{"formula": "RhPtAl2", "sg": "Fm-3m", "xc": "PBEsol", "E_form [eV per atom]": -0.99}
{"formula": "CS2", "sg": "Cmce", "case": "at 1.5 gigapascals", "xc": "r²SCAN+D3(BJ)", "remark": "doubtful", "electron band mass [m0]": 0.77}